With DFT (r2SCAN), we obtain for Sr₃Cr₂W₂O₁₂ (space group R3̄m) a maximum local moment m_max of 2.22 μB, a magnetization of 0.00 T and an E(lowest non-FM order) − E(FM) of -132.4 meV per magnetic atom.
Calculations on Ca2ScInSe4 (space group Cmmm) with r²SCAN+rVV10 yield a magnetic moment per atom of 0.00 μB/atom.